Calculated properties

formula & symmetry & theory & result \\
\hline
Be(BF4)F & P21 & DFT-r2SCAN & electronic permittivity 1.81 \\
CsAlH5As3O12 & Cc & DFT-r2SCAN & net moment 0.00 μB per atom \\
NiGeSe & Pca21 & r2SCAN+rVV10 & density 7.25 g/cm³; energy above competing phases 17 meV/atom; cohesive energy 4.22 eV/atom; states at Fermi level 0.05 per eV per atom \\
YZn3 & Pnma & DFT-r2SCAN & root-mean-square Fermi velocity 4.83 10⁵ m/s; ratio of the middle to the lowest plasma frequency 1.2 \\
LaNi2P2 & I4/mmm & PBEsol, quasi-harmonic to first order & mean linear thermal expansion at 300 K by PBEsol 14.9 10⁻⁶/K; mean linear thermal expansion from 300 to 1000 K by PBEsol 15.9 10⁻⁶/K; mean Grüneisen parameter at 300 K by PBEsol 2.23; thermal pressure coefficient at 300 K by PBEsol 5.72 MPa/K \\
YCu2Al3 & P6/mmm & DFT-r2SCAN & volume 16.4 Å³ per atom \\
AgNbO3 & Pnma & DFT-r2SCAN & lowest optical vibration -42 cm⁻¹ \\
LiAsO3 & R3c & DFT-HSE06 & net moment 0.00 μB per atom \\
CaYB8 & Pmmm & DFT-r2SCAN & volume 10.7 Å³ per atom \\
Na5CN2 & P-3m1 & DFT-r2SCAN & volume 28.0 Å³ per atom \\
Li2CoRhO4 & P2/m & DFT-PBEsol & net moment 0.00 μB per atom \\
BaAgHTe & P3m1 & DFT-HSE06 & net moment 0.00 μB per atom \\